Simulation summary

Calculations on the reaction H2* + F* → HF* + H* on Si-terminated ZrSi2(021) (axes c < a < b) with r2SCAN+rVV10//rev-vdW-DF2 (remark: the same calculation in rev-vdW-DF2 missed its lab check) yield a reaction barrier referenced to the separately adsorbed reactants of 1.21 eV.

Calculations on a N substitutional on O neighboring a Na substitutional on Mg in periclase (MgO) (spin-1/2 center with charge +1, near-Cs symmetry) with r2SCAN on HSE06 geometries (remark: this charge is never the stable one) yield a net spin magnetization summed over all Mg sites of 0.04 electrons, a net spin magnetization summed over all N sites of 0.71 electrons, a net spin magnetization summed over all Na sites of 0.00 electrons and a net spin magnetization summed over all O sites of 0.25 electrons.

Calculations on Rh impurity in NV2 (No. 162) (element-rich limits at μ_i = μ_i(pure element) or where a vacancy formation energy reaches zero, other compounds neglected) with RPBE on r2SCAN geometries (remark: the same calculation in r2SCAN missed its lab check) yield an equilibrium activation energy for diffusion by the V vacancy mechanism, relative to its most stable site (V-rich limit) of 4.66 eV and an activation energy for V-vacancy-mediated diffusion at equilibrium under N-rich conditions, referenced to the most stable site of 3.39 eV.

Calculations on an O atom (of a hydroxyl; neighbours Zn at 2.05 Å (which has 4 O), In at 2.18 Å (6 O), In at 2.22 Å (5 O); H at 1.020 Å; 1.02 Å from the defect) at interstitial H (charge +1; as a hydroxyl; nearest metals Zn at 2.2 Å, In at 2.5 Å, Zn at 2.5 Å, In at 2.5 Å and In at 2.6 Å) in a-InGaZnO (In:Ga:Zn = 5:1:6) with HSE06 ΔSCF on r2SCAN geometries (remark: a learned potential made the glass; without the cell's charged background, about 0.2 eV higher per unit of positive charge) yield an O 1s core-level shift (CLS) from the mean O binding energy in the pristine film of 0.87 eV.

Calculations on In migration by the vacancy mechanism in cubic Y2O3 (Ia-3) (path: the lowest for long-range travel, on Y's site, paired with a vacancy of Y, charge -3) with r²SCAN (remark: a rival form or path lies close; not checked against measurements) yield a migration volume (positive if pressure raises the barrier) of -0.3 Å^3, a dE_m/dε for in-plane biaxial strain, (001) plane (ε > 0 in tension, min. over orientations) of -117 meV/%, a biaxial strain sensitivity of the activation energy for migration, (001) plane, tension positive, signed maximum over orientations of 134 meV/%, a lower limit over orientations of the slope of hopping barrier versus tensile strain, uniaxial loading along [110] of -121 meV/% and a maximum strain derivative of the migration barrier over orientations, uniaxial stress along [110] (tensile strain positive) of 86 meV/%.

Calculations on an O atom (bonded to 3 Ga; 3.43 Å from the defect) at an O vacancy with one H 4.1 Å away (charge +1; as H on metal; the missing O was bonded to 3 Ga; the metals nearest to the vacant site are Ga at 2.2 Å, Ga at 2.6 Å, Ga at 2.9 Å, Ga at 3.1 Å and Ga at 3.1 Å) in amorphous In-Ga-O with In:Ga = 1:5 with r²SCAN (remark: such values missed their lab check; a learned potential made the glass) yield a nuclear quadrupole coupling constant C_Q of ¹⁷O of 5.48 MHz and an asymmetry η_Q of the quadrupole coupling tensor of 0.52.

With ωB97X-D3(BJ), we obtain for the reactant complex (RC) of the protolysis AlFI2(g) + HI(g) → AlI3(g) + HF(g) (spin-zero state) a r_Al–F (bond cleaved in the reaction) of 1.65 Å, a Mayer bond order of the reaction's scissile Al–F bond of 1.11, a r_H–I (bond cleaved in the reaction) of 1.61 Å, a Mayer bond order of the reaction's scissile H–I bond of 0.96, an Al-I internuclear distance for the bond formed in going from reactants to products of 2.77 Å and an aluminum-iodine bond order from Mayer analysis for the bond that the reaction forms of 0.46.

With one-shot HSE06 on r2SCAN+rVV10 orbitals and geometries, we obtain for an unsupported 10-cation-layer (111) slab cleaved from ferroelectric o-HfO2 (Pca21) (4 adsorbed H2O per face in a 45 Å² cell, negative face given 1 H⁺ taken from the positive face, polar direction c) (remark: this method missed its lab check; some molecules are loosely bound and turn easily; sensitive to the arrangement of H; the k-mesh can miss a band edge) a depth of the bulk valence band maximum below the vacuum level of the positive polar face of 7.15 eV and an ionisation potential from the bulk valence band maximum at the negatively polarised face of 5.83 eV.

With r2SCAN+rVV10, we obtain for a surface Ru atom (bonded to H, 6 Al and 4 Ru, and to C and Pt of the adsorbate; 0.3 Å above the adsorbate-free surface's top heavy atom) beside intact adsorbed Pt(MeCp)Me3 on bare RuAl(110) (coverage 1.00 per nm²) (remark: partly dissociated, with a bond stretched by over 18%; at best metastable, as a reacted form is lower) a length of the Ru–H bond of 1.82 Å, a Ru-Al bond length (min) of 2.56 Å, a longest Ru–Al bond of 2.77 Å, a length of the shortest ruthenium–ruthenium bond of 2.91 Å, a largest bond length d(Ru–Ru) of 3.15 Å and a ruthenium–carbon bond distance to the adsorbate of 2.23 Å.

With HSE06, we obtain for interstitial F in amorphous In-Zn oxide (In:Zn = 1:3) (mean over 3 sites with 2 Zn around the defect's anion, Fermi level at the conduction band minimum, against ½F2) (remark: a learned potential made the glass; not checked against measurements) an energy of formation for charge state -1 of -2.64 eV.

With rev-vdW-DF2, we obtain for the reaction HI* → H* + I* on Ru(0001) precovered with 1.3 dmpd per nm² (1.59 nm² cell, dmpd: 2,4-dimethylpentadienyl) (remark: the saddle is mainly another motion than the bond's breaking) an I-H bond length in the transition state (breaking bond) of 1.77 Å, a transition-state imaginary-mode wavenumber with immobile slab atoms, sign dropped of 514 cm⁻¹, a net adsorbate charge at the transition state from Bader analysis of 0.03 e and a ZPE correction to the forward barrier of -0.03 eV.

With GGA-PBEsol, we obtain for Ag at an interstitial site in rutile GeO2 (at the energy minimum of the migration path) (remark: the supercell may bias an open shell's anisotropy; not checked against measurements) a lowest principal elastic dipole moment at charge +2 and E_F = E_v (positive sign: defect expands the lattice) of 17.3 eV, an intermediate principal double-force moment of the defect (elastic dipole, positive = expansive), charge +2, Fermi level at the top of the valence band of 29.7 eV and a maximum eigenvalue of the elastic dipole tensor P_ij for q = +2 and E_F = E_VBM (positive = expansive) of 40.7 eV.

Calculations on the reaction Rh(acac)(cod)* → Rh(cod)* + acac* on Rh(211) precovered with 11.2 H per nm² (1.78 nm² cell, acac: acetylacetonate, cod: 1,5-cyclooctadiene) with RPBE//rev-vdW-DF2 (remark: the clean surface was searched harder than the layer; only an estimate, as no saddle converged; the top lies below the separated reactants or products) yield a coverage-induced shift of the transition-state energy from its clean-surface value, both relative to the gas phase of 0.80 eV.

With HSE06-D3//r2SCAN+rVV10, we obtain for AsH3 adsorbed on bare GaAs(110) (coverage 0.74 per nm², intact) (remark: the same calculation in r2SCAN+rVV10 missed its lab check) an adsorption energy, negative when adsorption is favourable of -0.84 eV.

With PBEsol on r2SCAN+rVV10 geometries, we obtain for a (100) slab in vacuum with 6 cation layers cleaved from bulk θ-Al2O3 (space group C2/m) (1 O removed per face with 2 Cl added for each, per 33 Å² cell, 2×1 periodicity, orientation indexed to a = 11.8 Å, b = 2.9 Å, c = 5.6 Å) (remark: not checked against measurements) a surface energy σ (mean of both faces, relative to the crystal and free HCl and H2O at 0 K) of 1.0 J/m², an energy relative to bulk α-corundum (R-3c) and free HCl and H2O at 0 K of 260.6 meV per cation, a polymorph energy difference, parent bulk minus α (corundum, R-3c) of 94.7 meV per cation, a surface reaction energy for HCl on the bare film, per O swapped for 2 Cl with H2O eliminated (negative if downhill) of 0.505 eV and a magnitude of the vacuum-level step across the film of 0.00 eV.

Calculations on a C-on-Si antisite defect neighboring a Mg substitutional on Si in 4H-CSi (4H crystal, complex on hexagonal (h) and cubic (k) silicon sites, Q = +1, electron spin 3/2, roughly Cs geometry) with DD-PBE0 on HSE06 geometries yield a net spin magnetization summed over all C sites of 2.77 electrons, a net spin magnetization summed over all Mg sites of 0.09 electrons and a net spin magnetization summed over all Si sites of 0.14 electrons.

With HSE06, we obtain for near-interface N_O after H addition in a stack of amorphous Al2O3 on (001)-oriented bixbyite In2O3 (in the bixbyite In2O3 region, d = 2.5 Å from interface 1) (remark: one site in one model; includes a wider rearrangement of the stack; an unsure charge correction; the passivant doesn't stay bonded at the defect; its depth differs with its charge; not checked against measurements) a reaction energy ΔE for passivation with a reservoir of H2 molecules and the Fermi level in the middle of the bixbyite In2O3 band gap (exothermic if ΔE < 0) of -1.77 eV.

With r²SCAN, we obtain for an added carbon atom in amorphous WN (single cell, most stable site, W neighbors at 2.04, 2.11, 2.17, 2.23, 2.25, 2.31 Å, ZPE not included) (remark: not checked against measurements; a cell of the glass isn't fully settled; a most stable site has a host atom moved to another place, and a lower one may have been missed; a learned potential made the glass) an E_s at the most stable site per atom (diamond reference) of -0.19 eV.

With RPBE//rev-vdW-DF2, we obtain for the reaction Mo(N(CH3)2)3(NH2)* + H* → Mo(N(CH3)2)2(NH2)* + HN(CH3)2* on Mo/N-terminated β-Mo2N(001) (remark: this method puts whole depositions too far uphill) a reaction energy at infinite separation of the adsorbed species of -0.70 eV.

Calculations on the band of the Mo-O stretch of O bonded to Mo (one mode per cell) at the reacting site before the step MoO2Cl* → MoO2* + Cl* (earlier: MoO2Cl2 dissociates at its bond to Cl) on p(2×2) asymmetric-dimer phase of bare Ge(100) (1.3 nm² surface cell) with r2SCAN+rVV10 yield a harmonic vibrational frequency of 983 cm⁻¹.

With rev-vdW-DF2, we obtain for the band of the Si-O stretch of O bonded to Si and Zr (one mode per cell) at the reacting site before the step Zr-O-H* + HfCl4 → Zr-O-HfCl3* + HCl (earlier: ZrCl4 binds at O-H and loses Cl as HCl, then H2O replaces the grafted group's Cl with OH, releasing HCl (three times)) on (101) surface of α-cristobalite SiO2 with 4.9 Q³ silanols/nm² (1.6 nm² surface cell) an avg. bond length (stretching bonds) of 1.622 Å.

With r²SCAN, we obtain for an H atom (of a hydroxyl; nearest O at 0.979 and 2.12 Å; its O has Ga at 2.15 Å (which has 5 O), In at 2.16 Å (5 O), In at 2.35 Å (6 O)) at interstitial H (charge +1; as a hydroxyl; nearest metals Ga at 2.5 Å, In at 2.6 Å, In at 2.9 Å, Ga at 3.1 Å and Ga at 3.2 Å) in amorphous In-Ga-O with In:Ga = 1:1 (remark: such values missed their lab check, which had only other elements; a learned potential made the glass) a ²H quadrupole coupling constant C_Q of 0.257 MHz and an asymmetry η_Q of the quadrupole coupling tensor of 0.07.

With LAK on r2SCAN geometries, we obtain for a Ga atom (bonded to 4 O; 3.65 Å from the defect) at an O vacancy (charge +2; the missing O was bonded to 2 Ga and 1 Zn; nearest metals Zn at 2.2 Å, In at 2.5 Å, Ga at 2.7 Å, Ga at 3.0 Å and Zn at 3.2 Å) in a-InGaZnO (In:Ga:Zn = 2:3:1) (remark: such values missed their lab check; a learned potential made the glass) a ⁷¹Ga quadrupolar coupling constant C_Q of 5.4 MHz.

With r²SCAN, we obtain for Ni on an Al site at the Σ3 (112)[1-10] symmetric tilt grain boundary of L1_2-ordered Al3Sc (solute swapped for an Al atom 0.9 Å from the plane of the boundary, one per 1.64 nm² of boundary area) (remark: not checked against measurements) a segregation energy relative to a substitutional site in bulk Al3Sc (negative = favorable segregation) of 0.08 eV.

Calculations on the monocation [Bi(CH3N5)2(OH)2(H2O)]⁺ in water solution (roughly square pyramidal, singlet, ligand bound by 2 ring N, protonated at ring N ×2; ligand, in any protonation state: 5-aminotetrazolate) with ωB97M-V/SMD//B3LYP-D4 with no outer waters yield a highest occupied MO energy of -9.496 eV, a LUMO energy (may be a diffuse state) of 0.632 eV, a continuum solvation energy of -318.1 kJ/mol and a dipole moment in the center-of-mass frame of 5.63 D.

Calculations on the reaction H(g) + CH3* → CH4(g) (abstraction by a radical) at a surface C atom on diamond(001)-2×1, otherwise covered with H (neighbouring C capped by H, 1.01 nm² simulation cell) with ωB97M-V//r2SCAN+rVV10 with a CCSD(T) cluster correction (remark: r2SCAN+rVV10 missed its lab check on barriers) yield an activation energy from the adsorbed state of 1.46 eV, an energy of the transition state above the separated reactants of 1.45 eV, a reverse reaction barrier relative to the adsorbed product state of 2.24 eV and an effective energy barrier including the desorption step (largest climb from any state to any later state) of 1.46 eV.

With HSE06, we obtain for a Pd substitutional on Mg in normal spinel Al2MgO4 a d_min(Pd–O), q = -1 of 2.03 Å, an off-centre displacement of the Pd atom at charge -1 of 0.28 Å, a d_min(Pd–O), q = -2 of 1.92 Å and an off-centre displacement of the Pd atom at charge -2 of 0.78 Å.

Calculations on the reaction Al-O + H2O → Al-OH + H-O of one molecule with one Al-O bond in non-crystalline LaAlO3 (one reaction site chosen for a low transition state: 1.71 Å bond, attacked Al 4-fold coordinated by O, leaving O linked to 1 Al and 2 La, making angles of 128° and 130° with the bond) with PBE0-D3(BJ) on r2SCAN+rVV10 geometries (remark: a learned potential made the glass; the attacked bond doesn't fully break) yield a calculated E_g(Γ) at the transition state of 5.77 eV and a calculated zone-centre energy gap of the cell at the product geometry of 5.89 eV.

With LAK on r2SCAN geometries, we obtain for a Ga atom (neighbours O at 1.86, 1.90 and 1.93 Å; H at 1.54 Å; nearest metal Ga at 3.21 Å; 1.54 Å from the defect) at interstitial H (charge -1; as H on metal; nearest metals Ga at 1.5 Å, Ga at 2.6 Å, Ga at 2.8 Å, Ga at 3.4 Å and Zn at 3.4 Å) in amorphous In-Ga-Zn oxide (In:Ga:Zn = 1:2:1) (remark: such values missed their lab check; a learned potential made the glass; usually not the lowest form at this charge; includes a lasting rearrangement of the glass) a ⁷¹Ga quadrupolar coupling constant C_Q of -28.4 MHz and an asymmetry η_Q of the quadrupole coupling tensor of 0.35.

Calculations on Sc- and V-codoped o-HfO2 (Pca2₁), Sc at 3.12% and V at 3.12% of the cation sublattice (stress-free, one SQS (Hf30ScVO64), homogeneous switching, polar layers become spacers and spacers become polar) with r2SCAN+rVV10 (remark: not checked against measurements) yield an energy difference between the reversed and initial states at fixed dopant positions of -0.8 meV per formula unit and a P_sp (half the switching charge along c) of 50.4 μC cm⁻².

Calculations on V_C near the nitrided SiO2/4H-SiC interface on the polar faces (1.3 Å into the 4H-SiC from interface 1, the Si face, (0001), of 4H-SiC against nitrided SiO2, at a site bonded to 4 Si, Fermi level at the VBM of 4H-SiC, against graphite) with HISS (remark: one site in one model; the defect moves or rebonds away from this site; not checked against measurements) yield a formation energy for a defect charge of +2 of 0.18 eV and a formation energy for a defect charge of +1 of 2.14 eV.

With HSE06, we obtain for a Sc substitutional on Ga neighboring a N self-interstitial in hexagonal GaN (charge 0, spin 1/2, about C1 symmetry, nucleus: Ga with 4 N at 1.91 to 1.96 Å, 4.39 Å from the atom with the most spin) (remark: the isotropic part lacks core polarization) a ⁶⁹Ga principal hyperfine coupling constant (smallest in magnitude) of 9.77 MHz, a gallium-69 hyperfine parameter along the principal axis of second-strongest coupling of 9.81 MHz and a largest-magnitude principal value of the ⁶⁹Ga hyperfine tensor of 14.1 MHz.